1. Sr-Au-Ga compound SrAu2Ga2 (#129), external pressure of 4 GPa: r2SCAN meta-GGA electronic density of states near the Fermi level (within about 0.2 eV) 0.406 states/eV per atom
2. Sc-Pd-Ag compound Sc2PdAg (#225): r2SCAN meta-GGA electronic density of states near the Fermi level (within about 0.2 eV) 0.731 states/eV per atom, mean Fermi velocity ⟨v_F⟩ 5.204 10⁵ m/s, G_H 32.15 GPa, E_Hill 87.53 GPa, elastic constant C11 139.0 GPa, elastic constant C12 88.36 GPa
3. Mg-Ta-Rh compound MgTaRh2 (#123): HSE06 hybrid DFT (remark: doubtful: it relaxed to a cell whose proportions differ from the given one's by over 8%) electronic density of states near the Fermi level (within about 0.2 eV) 0.468 states/eV per atom, mean Fermi velocity ⟨v_F⟩ 5.024 10⁵ m/s, elastic constant C11 194.9 GPa, elastic constant C12 243.4 GPa, elastic constant C13 103.1 GPa, elastic constant C33 210.5 GPa
4. La-Pt-Au-Pb compound LaPtAuPb2 (#129): GGA-PBEsol electronic density of states near the Fermi level (within about 0.2 eV) 0.433 states/eV per atom